Calculated properties

4H-SiC (space group P63mc), Ge on Si's site next to O on C's site, in its lowest form at each charge
functional: DD-r2SCAN
remark: not checked against measurements
lowest principal value of the force dipole tensor at defect charge q = 0 (positive when it dilates the crystal): -5.6 eV
P2 (q = 0), elastic dipole tensor eigenvalue with P1 ≤ P2 ≤ P3 (positive for expansion): 7.0 eV
highest principal component of the elastic dipole tensor, P_max (charge state 0, positive for expansion of the host): 20.9 eV

the gas-phase insertion TiCpCl3 + SiF2 → Ti(SiClF2)CpCl2
functional: r2SCAN-D4//ωB97X-D3(BJ)
remark: the same calculation in ωB97M-V missed its lab check on activation energies
enthalpy of the singlet transition state relative to the separated reactants at 298 K: -7.6 kJ/mol

hydroxylated monoclinic ZrO2 (001) facet with 7.5 μ-OH groups per nm², O atom (in C5H7O2; bonded to C, and to Zr of the surface) of reacted acetylacetone (enol) (split into C5H7O2 (on Zr) and H (on O)), coverage 0.93 per nm²
functional: HSE06 ΔSCF on r2SCAN+rVV10 geometries
remark: not checked against measurements; other products may be lower
O 1s binding energy minus that of O bonded to C in gaseous acetylacetone: -0.97 eV

first transition state in the aqueous cleavage of the Ge-Ge bond of GeH(GeH3)(OH)-GeH3 (a cluster model of germanium) by OH⁻ with N(CH3)4⁺, 3 further explicit waters, etchant at 1 mol/L, its parts already together, associative path; at this point: Ge-O forms and H transfer
functional: ωB97M-V/SMD//B3LYP-D4
WBI of the Ge–Ge bond to the leaving group: 0.98
IAO partial charge of the central Ge: 0.56 e
net atomic charge of the leaving Ge from IAO population analysis: 0.27 e
forming-bond Ge–O Wiberg index: 0.11

a shorted capacitor of wurtzite GaN (0001) between V-ended VN(111) electrodes, 8 cation planes thick, rock-salt VN strained to fit the film, single domain, planes counted from the interface that the polarization points away from
functional: r2SCAN+rVV10
remark: not checked against measurements; an interface reacted
electronic density of states D(EF) in cation layer 1: 0.060 per eV per cation
electronic density of states D(EF) in cation layer 2: 0.0083 per eV per cation
electronic density of states D(EF) in cation layer 3: 0.0018 per eV per cation
electronic density of states D(EF) in cation layer 4: 0.00057 per eV per cation
electronic density of states D(EF) in cation layer 5: 0.00052 per eV per cation
electronic density of states D(EF) in cation layer 6: 0.0028 per eV per cation

zinc-blende gallium(III) antimonide, point defect Li(Ga)
functional: DD-RSH-CAM + a hydrogenic model with r2SCAN's band mass
remark: an unsure finite-size correction; spin-orbit coupling matters here, and is left out
trap level Et − Ev (0/−): 0.02 eV
trap depth Ec − Et (0/−): 1.00 eV
trap level Et − Ev (−/2−): 0.06 eV
trap depth Ec − Et (−/2−): 0.95 eV
measured: GaSb (F-43m): defect level above the valence band 0.1 eV (for Li, 300 K, acceptor, electrical measurements)

TiGe2 (space group Fddd), slip by 1/2[01-1] on (011), between atomic planes 2.18 Å apart, axes b < a < c
functional: DFT-r2SCAN
remark: not checked against measurements
γus (normal and lateral relaxation): 1279 mJ/m²
position of the unstable stacking fault as a fraction of the slip vector (normal and lateral relaxation): 0.31

a-InGaZnO (In:Ga:Zn = 5:1:6), O atom (bonded to 3 In and 1 Zn; 3.88 Å from the defect) at interstitial H (charge +1; as a hydroxyl; nearest metals Zn at 2.4 Å, In at 2.5 Å, In at 2.6 Å, In at 2.7 Å and In at 3.0 Å)
functional: HSE06 on r2SCAN geometries
remark: such values missed their lab check; a learned potential made the glass; the structure isn't a minimum in HSE06
¹⁷O quadrupolar coupling constant C_Q: -2.22 MHz

hydroxylated m-HfO2(-111) (2.3 terminal OH and 2.3 μ-OH per nm²), band of the bend of OH bonded to Hf (one mode per cell) at the reacting site before the step O-H* + O-MoO2Cl* → (O)2MoO2* + HCl (earlier: MoO2Cl2 binds at O-H and loses Cl as HCl), 1.3 nm² cell
functional: DFT-PBEsol
remark: such values missed their lab check in r2SCAN+rVV10; other bonds also changed, which the equation doesn't show
harmonic normal-mode frequency: 680 1/cm

gas-phase reaction ZrCl3(OiPr) → ZrCl3(OH) + propene
functional: ωB97M-V//PBE0-D3(BJ)
remark: not checked against measurements
free energy change ΔG for the reaction at 500 K, 1 bar: -11 kJ/mol

SiC(CH3)(NCH3)2 adsorbed on the (010) surface of NiSi with mixed Ni/Si termination (lattice parameters b < a < c)
functional: r2SCAN+rVV10//rev-vdW-DF2
remark: the same calculation in rev-vdW-DF2 missed its lab check; the surface itself rearranges; a pose that displaces a surface atom is lower
formation energy w.r.t. CH4(g) + NH3(g) + SiH4(g) + H2(g): 3.08 eV

reaction NiCp(NO)* → Ni(Cp)* + NO* on Al-terminated NiAl(100)
functional: rev-vdW-DF2
remark: this method missed its lab check; an adsorbate's ring lies on the surface, and has nearly left its metal; it probably has a faster way to split; no saddle, as the path falls straight to the products
energy barrier of the proposed pathway from the adsorbed reactant: 0.01 eV

Ru(0001)-(2×2) with 0.25 ML of O in hcp sites, N atom (bonded to C and Mo) of intact adsorbed Mo(NtBu)2(NMe2)2, coverage 0.57 per nm²
functional: PBEsol ΔSCF on r2SCAN+rVV10 geometries
remark: not checked against measurements
core-level N 1s binding-energy shift (relative to N bonded to C and Mo in gaseous Mo(NtBu)2(NMe2)2, after adding the adsorbate-free surface's work function): 0.39 eV

perovskite SrHfO3 with 1 In for Hf and 1 Ta for Hf in 8 formula units, lowest arrangement found, stress-free, space group P-1, pseudocubic axes a ≤ b ≤ c, single domain at 0 K and fixed strain
functional: r2SCAN+rVV10 with PBEsol's Born charges and ε∞
remark: not checked against measurements
relative permittivity εr in the a direction from the D–E chord between ±1 MV/cm: 30.4
polarization change ΔP along a under an applied field of 1 MV/cm: 2.60 μC cm⁻²
a-axis stored energy density U at 1 MV/cm: 1.30 J/cm³

vacuum-separated Hf0.5Zr0.5O2 (011) slab containing 8 cation planes and constructed from the non-centrosymmetric orthorhombic structure (space group Pca2_1), polar axis c, Hf and Zr in alternate planes, at -3% biaxial strain, with 1 × (OH⁻ added on the positive face and H⁺ added on the negative face) per 35 Å² cell
functional: r2SCAN on r2SCAN+rVV10 geometries
remark: not checked against measurements; it may have no barrier to the lower form; sensitive to the arrangement of H; only metastable
difference in vacuum energy level, positively poled face minus negatively poled face: 1.10 eV

thermal atomic layer deposition of ZrAl3 on the Al-terminated (110) surface of D0₂₃ ZrAl3 using sequential ZrI4, Al(CH3)3 and H2 pulses, doses: 10 Pa for 2 s then 100 Pa for 10 s then 100 Pa for 10 s, with 5 s purges
functional: a mean-field microkinetic model on optB88-vdW//rev-vdW-DF2 (worse than guessing on published processes)
remark: this model missed its lab check; saturation is unsure, as dense layers rebuild the surface; self-limited growth, off the film's composition, with solid ZrC favoured
net growth per cycle (GPC) of Al at 100 °C: 0.068 atoms/nm²
net growth per cycle (GPC) of Zr at 100 °C: 0.16 atoms/nm²

hexagonal gallium mononitride, nearest-neighbor S(N)–V(Ga) pair, charge +1, spin 3/2, about C3v symmetry, nucleus: Ga with 4 N at 1.93 to 1.94 Å, 1.93 Å from the atom with the most spin, mean of 6 alike
functional: DD-PBE0 on HSE06 geometries
remark: the ground state is unsure
⁶⁹Ga nuclear quadrupole coupling eQV_zz/h: 9.26 MHz
net unpaired spin inside the atomic Voronoi polyhedron: -0.005 electrons

reaction of the SiGe model cluster SiH(GeH3)(OH)-GeH3 with OH⁻ and N(CH3)4⁺ in water that breaks the Si–Ge bond, 3 further explicit waters, etchant at 1 mol/L, its parts already together, associative path
functional: ωB97M-V/C-PCM//B3LYP-D4
remark: this method missed its lab check; in ωB97M-V/SMD it lies below a neighboring minimum, so is no barrier from that side
Gibbs energy of the Si–Ge cleavage transition state (TS2) at 25 °C measured from the reactants at infinite separation: -11.2 kJ/mol

HfO2/SiO2 (both amorphous) between (001)-oriented TiN electrodes with O added at an areal density of 1.7 nm⁻², Si atom (bonded to 3 O at 1.66 to 1.69 Å and 1 Ti at 2.87 Å; 1.1 Å from the defect's centre; 3.0 Å into the amorphous SiO2 from the electrode's outer plane) at an O vacancy (2.0 Å into the amorphous SiO2 from the electrode's outer plane) in a stack
functional: PBEsol ΔSCF on r2SCAN geometries
remark: atoms' shifts narrowly missed their lab check; one small model of the interface; the stack has a lower, rebuilt form; the frozen core made Si's shifts 12% too large in test molecules
defect-induced shift in the Si 2p binding energy of the same atom: -1.54 eV
initial-state component of the Si 2p CLS vs. the same atom in the defect-free cell: -0.72 eV
final-state component of the Si 2p CLS vs. the same atom in the defect-free cell: -0.82 eV

monolayer GaSe on a polar monolayer of α-In2Se3-type Al2Se3, 1×1 on 1×1 cells, the polar layer strained to fit, the polar layer's dipole towards GaSe, which lies on its fourfold side
functional: HSE06 on r2SCAN+rVV10 geometries
remark: not checked against measurements
calculated electronic band gap: 1.85 eV

the aqueous cleavage of the Si-P bond of SiF3-PH2 (a cluster model of phosphorus-doped silicon) by HF2⁻, 3 further explicit waters, etchant at 1 mol/L, associative path
functional: ωB97M-V/SMD//B3LYP-D4
remark: this method missed its lab check; in ωB97M-V/SMD it lies below a neighboring minimum, so is no barrier from that side
Gibbs free energy of the fourth transition state (Si-P bond cleavage) relative to the separated reactants at 25 °C: -111.1 kJ/mol

inward diffusion of N at the stepped Rh(211) surface, the most weakly bound atom of an adsorbed layer of 9.9 N atoms/nm² (7 per cell), with the others left on the surface, from its most stable site on the surface to that up to 2.15 Å deep
functional: RPBE on rescaled rev-vdW-DF2 geometries
remark: not checked against measurements; metastable, as a structure with two adatoms bonded lies lower; a whole plane shifted sideways, so it may depend on the slab's size
zero-point-exclusive overall barrier height: 0.85 eV

clean amorphous Al2O3, C atom (bonded to 3 H and Al, and to Al of the surface) of intact adsorbed AlMe3, coverage 0.90 per nm²
functional: PBEsol ΔSCF on r2SCAN+rVV10 geometries
remark: not checked against measurements; one small patch, and a learned potential made the glass; at best metastable, as a reacted form is lower
C 1s photoelectron binding-energy shift ΔEb, taking C bonded to 3 H and Al in gaseous (CH3)3Al as zero: 0.42 eV

α-cristobalite SiO2(101) with a single-silanol density of 4.9 nm⁻², band of the antisymmetric Mo-Cl stretch of Cl bonded to Mo (the lower in wavenumber of 2 such; one mode per cell) at the reacting site after the step O-MoCl4* + SiH4 → O-MoHCl3* + SiH3Cl (earlier: MoCl5 binds at O-H and loses Cl as HCl), 1.6 nm² cell
functional: r2SCAN+rVV10
remark: the product may have lower forms
mean length of the bonds involved in the stretch: 2.311 Å

diamond(100)-(2×1), with one H on each dimer atom, after replacing 11.9 H per nm² by Br, reaction H(surface) + 1/2 Br2(g) → Br(surface) + 1/2 H2(g), 1.01 nm² cell
functional: RPBE//r2SCAN+rVV10
remark: r2SCAN+rVV10 missed its lab check on metals; a rebuilt layer, which a real surface needn't reach
integral reaction energy at this coverage, averaged from zero coverage: 1.41 eV

clean GaAs(001)-c(4×4)β, reaction AsH2C(CH3)3(g) → AsHC(CH3)3* + H* (dissociative adsorption) at the two atoms of one dimer (bare As and bare As), the dimer is the middle one of its block, 1.28 nm² cell
functional: rev-vdW-DF2//r2SCAN+rVV10
remark: r2SCAN+rVV10 missed its lab check on barriers
activation energy with respect to the adsorbed reactant: 1.58 eV
transition state energy with respect to the isolated reactants: 1.12 eV
energetic span of the reaction path (largest rise from any state to a later one): 1.58 eV

TiO2 (anatase, (101) surface, no adsorbates), ordered monolayer of the thiol C7H8S (R-SH → RS* + H*, R = benzyl, H* on a surface anion), 2.58 molecules per nm², 1 per cell
functional: BEEF-vdW on rev-vdW-DF2 geometries
remark: not checked against measurements; protons moved, so the layer isn't quite the equation's product
per-molecule reaction energy ΔEr (from the uncoated surface and gaseous reactant, ΔEr < 0 favorable): -0.84 eV

amorphous-phase Ta2O5, reaction Ta-O + CH3OH → Ta-OCH3 + H-O of one molecule with one Ta-O bond, at one 1.9 Å bond picked for a low transition state, with the attacked Ta bonded to 6 O, and the leaving O to 2 Ta at an angle of 130° to the bond, at the transition state
functional: r2SCAN+rVV10
remark: a learned potential made the glass; other bonds change too; the attacked bond doesn't fully break
wavenumber of the imaginary mode with the remaining glass immobilised: 230 1/cm
Ta–O distance for the scissile bond (attacked to departing atom): 2.02 Å
r(Ta_attacked–O_molecule): 2.42 Å
interatomic distance between the reacting molecule's O and the migrating H: 1.33 Å
O···H distance (leaving atom to transferred atom): 1.09 Å

N absorbed interstitially just under the (100) surface of Mo, the most weakly bound atom of an adsorbed layer of 10.1 N atoms/nm² (8 per cell), with the others left on the surface, most stable site up to 2.15 Å deep
functional: r2SCAN+rVV10 on rescaled rev-vdW-DF2 geometries
remark: the same calculation in rev-vdW-DF2 missed its lab check on pure metals
relative energy vs. surface N: 1.51 eV

a-InGaZnO (In:Ga:Zn = 3:1:1), In atom (bonded to 5 O at 2.04 to 2.29 Å), defect-free, quenched sample 8
functional: DFT-r2SCAN
remark: such values missed their lab check, which had only other elements; a learned potential made the glass
¹¹⁵In C_Q: -195 MHz
quadrupolar asymmetry parameter ηQ: 0.77

the reaction CH* → C* + H* on Si/Ti-terminated Ti5Si3(0001)
functional: r2SCAN+rVV10//rev-vdW-DF2
remark: the same calculation in rev-vdW-DF2 missed its lab check; run without spin, with rev-vdW-DF2's change with spin added; the program warned about an electronic state
forward barrier Ea,fwd, referenced to the adsorbed reactant: 0.92 eV

phosphorus-doped oxide (PSG) with 1 P per 8 Si (Si32P4O74 cell), reaction P=O + H2 → P(H)-OH of one molecule with one P=O bond, at one 1.45 Å bond picked for a low transition state, with the attacked P bonded to 4 O, and the double bond's O to 1 P
functional: r2SCAN on r2SCAN+rVV10 geometries
remark: the same calculation in r2SCAN+rVV10 missed its lab check on reaction energies; the glass is a bond-switching model
ΔEr with respect to the isolated gas molecule and the empty glass host (exothermic if < 0): 0.64 eV